Simulation summary

Formula & Space group & System & Method & Remark & Result \\
\hline
rock-salt TiC(001) barrier layer of 4 atomic planes between fcc Ir(111) leads & - & written from the bottom layer up, lattice-matched with 16:11:16 surface cells, strains up to 1.3%, close-packed rows misoriented by 4° at the lower interface and 4° at the upper, upper lead a twin of the lower & r²SCAN + Landauer transport & this method missed its lab check on sharp joins of pure metals; an idealized interface; a lower structure may exist & resistance-area product 2.84 fΩ m²; mean electron reflection probability 84.2 %; Landauer conductance per unit cross-sectional area 0.2970 ×10¹⁵ S/m² \\
a-In-Ga-O (cation ratio In:Ga = 1:1) & - & metal with a share of the trapped electrons at interstitial H (charge -1; with two electrons trapped on metals) & DFT (r2SCAN) & such values missed their lab check; a learned potential made the glass; some sites may ionize in a larger cell; most sites include a lasting rearrangement of the glass; most sites are probably less stable than at charge +1 & ⁷¹Ga QCC magnitude (C_Q), avg. of 6 sites where the metal is Ga 18.9 MHz; ⁷¹Ga nuclear quadrupole coupling constant C_Q (smallest absolute value, 6 sites with Ga in that position) 11.1 MHz; magnitude of the strongest ⁷¹Ga NMR quadrupolar coupling C_Q among 6 such Ga sites 29.5 MHz; 1σ dispersion of the absolute quadrupole coupling constant C_Q of gallium-71 over 6 sites occupied by gallium 7.1 MHz \\
CH$_2$CH$_2$I* dissociation to C$_2$H$_4$* + I* at the (111) surface of rhodium & - & - & harmonic transition-state theory on RPBE//rev-vdW-DF2 & no saddle, as the path falls straight to the products; a reactant or product has no intact minimum & log10 of the site-normalized backward rate constant in s⁻¹ at unit coverages, 300 °C -0.3 \\
diamond cubic Si & Fd-3m & Au on Si's site next to interstitial O, charge 0, spin 1/2, about Cs symmetry, nucleus: Si with 3 Si at 2.33 to 2.36 Å and 1 Au at 2.42 Å, with the most spin, mean of 2 alike & hybrid DFT (HSE06) & the isotropic part lacks core polarization & ²⁹Si isotropic hyperfine coupling constant -87.9 MHz; anisotropic ²⁹Si hyperfine constant b (A∥ = a + 2b) -23.1 MHz \\
P substitutional for Si at the C11b WSi$_2$ (211) twin boundary & - & solute on the roomiest Si site, 0.85 nm² of boundary per solute atom & DFT (r2SCAN) & not checked against measurements & E$_{seg}$ vs. substitutional solute in bulk WSi$_2$ (E$_{seg}$ < 0: segregation favored) -0.16 eV \\
AlCl3 adsorbed on an amorphous Si2N2O surface terminated with 1.7 NH2, 3.4 OH and 3.4 NH groups per nm² & - & coverage 0.85 per nm², intact & ωB97M-V//r²SCAN+rVV10 & not checked against measurements; one small patch, and a learned potential made the glass; the surface is metastable, as it has a lower form; a bond of the surface opens & adsorption energy with respect to 1/2 Al$_2$Cl$_6$(g) -1.65 eV \\
a-SiO$_2$ with an OH site density of 4.1 sites/nm² & - & reaction Ru(PhEt)(Et-chd) → Ru(PhEt)* + Et-chd (Ru(PhEt)(Et-chd) = (1-ethyl-1,4-cyclohexadiene)(ethylbenzene)ruthenium) at a full inhibitor layer of acetic acid (bound by AcOH + OH* → C2H3O2* + H2O; 3.4 per nm²), 1.45 nm² supercell & r²SCAN+rVV10 & not checked against measurements; from a constrained structure, not a true saddle; one patch of a glass that a learned potential made; the constraint may raise the top; the slab has a lower form; the true top may be higher & transition-state energy relative to the separated reactants 2.41 eV; E$_{TS}$ − E$_{IS}$, with the adsorbed state as initial state (IS) 3.23 eV; TS energy on the inhibited surface relative to that on the uninhibited surface, each at its best site 2.10 eV \\
amorphous InGaZnO4 of low density (4.75 g/cm³) & - & Zn atom (with a share of the trapped electrons; neighbours O at 1.95, 2.04 and 2.04 Å; nearest metal Ga at 2.55 Å; 1.67 Å from the defect) at an O vacancy (charge 0; the missing O was bonded to 1 Ga and 2 Zn; nearest metals Ga at 1.5 Å, Zn at 1.7 Å, Zn at 2.8 Å, In at 3.1 Å and Ga at 3.6 Å) & DFT (r2SCAN) & such values missed their lab check; a learned potential made the glass; the sign means little, as η is near 1 & ⁶⁷Zn quadrupole coupling C_Q (eQV_zz/h) -19.2 MHz; electric field gradient asymmetry parameter 0.94 \\
t-HfO$_2$ & - & $\mathrm{Mg_{Hf}}$ defect, under the most favourable growth conditions for the dopant, Δμ_Mg = -4.85 eV and Δμ_Hf = -9.07 eV relative to the elemental phases & r²SCAN with HSE06 band edges & not checked against measurements & E$_{form}$ at the VBM (q = +2) 0.95 eV; E$_{form}$ at the VBM (q = +1) 1.92 eV; E$_{form}$ at the VBM (q = 0) 2.69 eV; E$_{form}$ at the VBM (q = -1) 4.67 eV; E$_{form}$ at the VBM (q = -2) 5.59 eV; formation energy (E$_F$ = E$_g$/2) -0.77 eV \\
Co & P6$_3$/mmc & freestanding 1.06-nm-thick (10$\bar{1}$0)-oriented thin film, 10 atomic layers thick, both Co surface layers 0.71 Å above the subsurface layer as cut, current in the [0001] direction at 300 K & RPBE on rescaled PBEsol geometries & not checked against measurements & ballistic Landauer conductance per width 13.9 G₀/nm; G$_{ballistic}$/A 0.991 ×10¹⁵ S/m²; per-area ballistic conductance ratio (G/A)/(G/A)_bulk 0.742; σ/σ$_{bulk}$ (same constant τ) 0.679; majority-spin fraction of the ballistic conductance 40 % \\
bare Cu(111) & - & reaction Zr(NMe2)4 → C8H23N4Zr* + H* (by C-H scission; Zr(NMe2)4 = tetrakis(dimethylamido)zirconium) at a full inhibitor layer of acetic acid (bound by AcOH → C2H3O2* + ½ H2; 6.7 per nm²), less one molecule per cell,, 1.48 nm² cell, gas at 10 Pa & transition-state theory on rev-vdW-DF2//r²SCAN+rVV10 & not checked against measurements; an unconfirmed saddle; the inhibitors move aside, over an unknown barrier; with estimated vibrations & Arrhenius activation energy for reaction from the adsorbed state (250 °C) 0.32 eV; log10 of the first-order rate constant for reaction of the adsorbed species, in s⁻¹, at 250 °C 7.6; log10 of the rate constant of the reverse reaction in s⁻¹ at 250 °C 6.6; log10 of the reactive sticking probability at 250 °C -6.5 \\
gas-phase dissociative electron attachment e⁻ + SiH3Et → SiH2Et⁻ + H & - & - & CCSD(T)//ωB97X-D3(BJ) & not checked against measurements & thermodynamic threshold (T = 0 K) 2.71 eV \\